First-principles data

crystal	case	method	remark	result
slab of Si(111) whose top-layer atoms are each capped with one H	etch step (*Si)GeBr3 + HBr(g) → *SiH + GeBr4(g) (HBr breaking the last Ge-Si back bond), simulation cell of 1.15 nm²	transition-state theory on RPBE//r2SCAN+rVV10	r2SCAN+rVV10 missed its lab check on barriers; this method's largest rise lies between other states	log10 of the rate of crossing the barrier in s⁻¹ (from the gas at 1 Torr, per free site, 25 °C) -26.7; log10 of the rate of crossing the barrier in s⁻¹ (from the gas at 1 Torr, per free site, 250 °C) -14.0; log10 of the rate of crossing the barrier in s⁻¹ (from the gas at 1 Torr, per free site, 600 °C) -7.1
otherwise H-covered Ge(001)-2×1	reaction SiHCl3(g) → SiCl3* + H* (dissociative adsorption; SiCl3 goes to the Sn atom and H to the Ge atom) at the two atoms of one dimer (bare Ge and bare Sn), 2.56 nm² cell	transition-state theory on HSE06-D3(BJ)//r2SCAN+rVV10	r2SCAN+rVV10 missed its lab check on barriers	log10 of the rate of crossing the barrier in s⁻¹ (from the gas at 1 Torr, per free site, 300 °C) -1.4; log10 of the rate of crossing the barrier in s⁻¹ (from the gas at 1 Torr, per free site, 400 °C) -1.0; log10 of the rate of crossing the barrier in s⁻¹ (from the gas at 1 Torr, per free site, 500 °C) -0.7; log10 of the rate constant of crossing the barrier in s⁻¹ (from the adsorbed state, 300 °C) 4.5; log10 of the rate constant of crossing the barrier in s⁻¹ (from the adsorbed state, 400 °C) 5.6; log10 of the rate constant of crossing the barrier in s⁻¹ (from the adsorbed state, 500 °C) 6.4
α-cristobalite SiO2(101) surface with a coverage of 4.9 F/nm²	etch step (*O)2SiF2 + Cl2(g) → (*O)SiClF2 + *OCl (Cl2 breaking the Si-O back bond; once the site has reacted with 1 HF), simulation cell of 1.63 nm²	transition-state theory on r2SCAN+rVV10	this method missed its lab check on barriers; a higher saddle may lie on the way; a lower path may exist	log10 of the rate of crossing the barrier in s⁻¹ (from the gas at 1 Torr, per free site, 25 °C) -39.4; log10 of the rate of crossing the barrier in s⁻¹ (from the gas at 1 Torr, per free site, 250 °C) -21.6; log10 of the rate of crossing the barrier in s⁻¹ (from the gas at 1 Torr, per free site, 600 °C) -12.0; log10 of the rate constant of crossing the barrier in s⁻¹ (from the adsorbed state, 25 °C) -34.1; log10 of the rate constant of crossing the barrier in s⁻¹ (from the adsorbed state, 250 °C) -14.7; log10 of the rate constant of crossing the barrier in s⁻¹ (from the adsorbed state, 600 °C) -4.4
β-phase PbF2(111)	ligand transfer F* + SiCl2(CH3)2 → Cl* + SiFCl(CH3)2, which hands Cl to a top Pb atom (originally bonded to 7 F), surface area of 1.35 nm² per cell	transition-state theory on rev-vdW-DF2//r2SCAN+rVV10	r2SCAN+rVV10 missed its lab check on barriers; a barrierless path may exist; a lower path may exist	log10 of the rate of crossing the barrier in s⁻¹ (from the gas at 1 Torr, per free site, 150 °C) 0.0; log10 of the rate of crossing the barrier in s⁻¹ (from the gas at 1 Torr, per free site, 250 °C) 0.1; log10 of the rate of crossing the barrier in s⁻¹ (from the gas at 1 Torr, per free site, 350 °C) 0.2; log10 of the rate constant of crossing the barrier in s⁻¹ (from the start of the path, 150 °C) 8.4; log10 of the rate constant of crossing the barrier in s⁻¹ (from the start of the path, 250 °C) 9.0; log10 of the rate constant of crossing the barrier in s⁻¹ (from the start of the path, 350 °C) 9.5